DFT results

methylated a-SiO₂ representing SiOCH, with surface densities of 2.8 nm⁻² for Si-CH₃ and 1.4 nm⁻² for OH, reaction Ru(tmm)(CO)3 → Ru(tmm)(CO)2* + CO (Ru(tmm)(CO)3 = tricarbonyl(trimethylenemethane)ruthenium) at a full inhibitor layer of octylphosphonic acid (bound by OctPO3H2 + OH* → PC8H18O3* + H2O; 0.7 per nm²), lateral cell area 1.45 nm², under 10 Pa of gas by transition-state theory on optB88-vdW//r2SCAN+rVV10 (remark: not checked against measurements; a spectator ligand has slipped on or left its metal; from a constrained structure, not a true saddle; one patch of a glass that a learned potential made; the constraint may raise the top; the slab may have a lower form; the true top may be higher; with estimated vibrations) → log10 of the net rate per site in s⁻¹, ignoring competing reactions (150 °C) -18.3, log10 of the net rate per site in s⁻¹, ignoring competing reactions (250 °C) -14.9, log10 of the net rate per site in s⁻¹, ignoring competing reactions (350 °C) -12.6
amorphous Al₂O₃ surface with an OH density of 7.2 nm⁻², reaction O-[C2H6ClSi]* + MoCl5 → O-MoCl4* + [C2H6ClSi]Cl at a full inhibitor layer of dichlorodimethylsilane (bound by SiMe2Cl2 + H* → SiC2H6Cl* + HCl; 3.6 per nm²), less one molecule per cell,, lateral cell area 1.11 nm², under 10 Pa of gas by transition-state theory on r2SCAN+rVV10 (remark: not checked against measurements; an unconfirmed saddle; one patch of a glass that a learned potential made; the separated products may be too high; the slab has a lower form; with estimated vibrations) → log10 of the net rate per site in s⁻¹, ignoring competing reactions (250 °C) -9.7, log10 of the net rate per site in s⁻¹, ignoring competing reactions (400 °C) -8.1, log10 of the net rate per site in s⁻¹, ignoring competing reactions (550 °C) -7.0
β-Si₃N₄(0001) with surface group densities of 6.0 nm⁻² (OH) and 6.0 nm⁻² (NH), reaction O-H* + Mo(NtBu)2(NMe2)2 → O-Mo(NtBu)2(NMe2)* + HNMe2 (Mo(NtBu)2(NMe2)2 = bis(tert-butylimido)bis(dimethylamido)molybdenum), lateral cell area 1.50 nm², under 10 Pa of gas by transition-state theory on r2SCAN+rVV10 (remark: this method missed its lab check on sticking probabilities; a lower path may exist; the saddle may be that of another motion; the slab has a lower form) → log10 of the net rate per site in s⁻¹, ignoring competing reactions (150 °C) 4.1, log10 of the net rate per site in s⁻¹, ignoring competing reactions (250 °C) 3.8, log10 of the net rate per site in s⁻¹, ignoring competing reactions (350 °C) 2.8, log10 of the net rate per site in s⁻¹, ignoring competing reactions (450 °C) 1.8
bare W(110), reaction OctSH → C8H17S* + H* (by C-H scission; OctSH = 1-octanethiol), 1.48 nm² cell, gas at 10 Pa by transition-state theory on r2SCAN+rVV10 (remark: this method missed its lab check on sticking probabilities; crowded by its periodic images; with estimated vibrations) → log10 of the net rate per site in s⁻¹, ignoring competing reactions (150 °C) 3.5, log10 of the net rate per site in s⁻¹, ignoring competing reactions (250 °C) 4.2, log10 of the net rate per site in s⁻¹, ignoring competing reactions (350 °C) 4.2, log10 of the net rate per site in s⁻¹, ignoring competing reactions (450 °C) 4.2
bare (0001) face of ruthenium, reaction RuCp2 → C10H9Ru* + H* (by C-H scission; RuCp2 = bis(cyclopentadienyl)ruthenium) at a full inhibitor layer of acetylacetone (enol) (bound by Hacac → C5H7O2* + ½ H2; 2.5 per nm²), less one molecule per cell,, lateral cell area 1.57 nm², under 10 Pa of gas by transition-state theory on rev-vdW-DF2//r2SCAN+rVV10 (remark: not checked against measurements; assumes that the H is carried off; with estimated vibrations) → log10 of the net rate per site in s⁻¹, ignoring competing reactions (150 °C) 3.8, log10 of the net rate per site in s⁻¹, ignoring competing reactions (250 °C) 3.1, log10 of the net rate per site in s⁻¹, ignoring competing reactions (350 °C) 2.6
amorphous HfO2 with 6.7 OH per nm², reaction Hf(NEtMe)4 → HfC12H32N4(H)* (in which the surface's O-H bond parts, with what it took from the surface in brackets; Hf(NEtMe)4 = tetrakis(ethylmethylamido)hafnium) at a full inhibitor layer of (dimethylamino)trimethylsilane (bound by SiMe3(NMe2) + H* → SiC3H9* + C2H7N; 2.5 per nm²), less one molecule per cell,, 1.19 nm² cell, gas at 10 Pa by transition-state theory on ωB97M-V//r2SCAN+rVV10 (remark: not checked against measurements; a product has no bond to the surface, and might desorb; crowded by its periodic images; one patch of a glass that a learned potential made; the product can fall back, so it assumes a further step that takes 1 s; with estimated vibrations) → log10 of the net rate per site in s⁻¹, ignoring competing reactions (150 °C) -7.3, log10 of the net rate per site in s⁻¹, ignoring competing reactions (250 °C) -9.7, log10 of the net rate per site in s⁻¹, ignoring competing reactions (350 °C) -11.4